YbSbO4 (I41/amd) by HSE06 (remark: 4f levels left out) -> theoretical band gap E_g 4.18 eV
RhPS (Pmn21) by HSE06 -> theoretical band gap E_g 1.23 eV
NiSrBaSbO6 (F-43m), +1% equibiaxial strain in (001) by r2SCAN -> N(E) within ~0.2 eV of E_F 0.165 states/eV per atom, strain energy E_s 1.946 meV/atom, average in-plane normal stress (+ tensile, − compressive) 2.800 GPa
bcc SF6 (Im-3m), at 8 GPa by QSGW -> theoretical band gap E_g 14.48 eV